r2SCAN+rVV10 run on C7H9N2NaO6 in P-1 finished: stiffness coefficient c45 = 1.8 GPa, stiffness coefficient c46 = 0.1 GPa, stiffness coefficient c56 = 0.2 GPa